hafnium tungsten oxide Hf3WO8 [Pmmm, orthorhombic], +3% (001) biaxial strain
functional: DFT-PBEsol
lattice constant a: 3.644 Å
lattice constant b: 5.108 Å
lattice constant c: 6.879 Å
density: 10.99 g/cm³
mean distance to the nearest neighbour: 2.154 Å
shortest distance from O to its first shell of neighbours: 2.138 Å

titanium nitride TiN [P-6m2, hexagonal]
functional: DFT-PBEsol
bulk modulus: 274 GPa
observed: TiN (rock-salt, Fm-3m): bulk modulus = 318 GPa